At the DFT (PBEsol) level, B-doped layered hexagonal Al0.75Sc0.25N (8.33% of cation sites, layers held flat) (ε_xx = ε_yy = +3% referred to the wurtzite phase's (0001) plane, one SQS realization, Al32Sc12B4N48) (remark: not checked against measurements) shows a lattice constant a of 3.307 Å and a lattice constant c of 4.383 Å.

According to RPBE, Si3N4 [P63/m] (β-Si3N4-type structure) has a lattice constant a of 7.696 Å and a lattice constant c of 2.938 Å.